Computed values

DD-r2SCAN gives the P_N-Ga_i complex in wurtzite GaN (spin magnetic moments of 1 and 0 μB in charge states +2 and +1, respectively) (remark: one charge is never the lowest (negative U); such barriers missed their lab check, and real ones can be far lower) a classical e⁻ capture barrier (CCD curve crossing, q_initial = +2) of 0.27 eV, a Marcus electron-capture barrier, q = +2 of 0.14 eV, a classical hole trapping barrier from configuration-coordinate potential energy curves, defect charge +1 before capture of 0.56 eV and an activation barrier for capture of a hole at charge +1, Marcus model of 0.42 eV.

HSE06 (partly with r2SCAN force constants) + T-matrix gives the point defect Be_In in cubic InAs (space group F-43m, cubic) (net charge -1 e) (remark: not checked against measurements; the defect's scattering is probably a little low; a charged defect's resonance can depend on the cell's size) a lowest phonon scattering resonance frequency (sharp or broad) from phase-shift analysis of 2.7 THz.